Crystal; Space group; System; Functional; Mean atomic volume [Å^3/atom]
trigonal CSi3; P3m1; at p = 1.5 GPa; PET-MAD-S 1.6 (machine-learned potential); 15.3